* Ga-doped polar orthorhombic ZrO<sub>2</sub> (Pca2₁) with Ga on 6.25% of cation sites and charge-compensating vacancies on 1.56% of O sites, clamped to the polar phase's (111) plane at +2% biaxial strain, in its own lowest orientation, one quasi-random Zr30Ga2O63 cell: r²SCAN+rVV10 mean Bader charge on Ga atoms 2.00 e, mean Bader charge on Zr atoms 2.69 e, mean Bader charge on O atoms -1.34 e